## D0a MoNi3, +2.4% (001) biaxial strain, out-of-plane dimension fixed
MS0 results
D(E) averaged from about 0.2 eV below to about 0.2 eV above E_F: 0.768 states/eV per atom

## Fe3Cd (Pm-3n)
GGA-PBEsol results
V/N: 13.2 Å³/atom

## TaNbC2 (Cm, monoclinic)
SCAN results
D(E) averaged from about 0.4 eV below to about 0.4 eV above E_F: 0.321 states/eV per atom

## Sc3Ni (Cmcm, orthorhombic), (001) plane strained biaxially by -1.5%
MACE-MPA-0 (machine-learned potential) results
ΔE vs. the undeformed cell: 2.283 meV per atom
mean in-plane stress σ_∥ (positive = tensile): -1.185 GPa

## CoIn (C2/m)
r2SCAN meta-GGA results
ρ_calc: 8.440 g/cm³
average nearest-neighbor distance ⟨d_NN⟩: 2.566 Å
lattice parameter along the a axis: 12.96 Å
lattice parameter b: 4.247 Å
unit cell dimension c: 5.148 Å
angle between the a and c axes of the conventional cell: 105.2 degrees

## HfNb4C5 (R-3m, rhombohedral)
HSE06 hybrid DFT results
D(E) averaged from about 0.2 eV below to about 0.2 eV above E_F: 0.195 states/eV per atom

## Hf2NbGa (Cmcm, orthorhombic)
HSE06 hybrid DFT results
V/N: 19.1 Å³/atom

## ZnMn2CrO6 (R3, rhombohedral), +1.5% (0001) biaxial strain, out-of-plane dimension fixed
PBEsol+DMFT results
max. long-lived d moment (PM state): 3.786 μB
largest instantaneous d-shell moment m_inst: 3.888 μB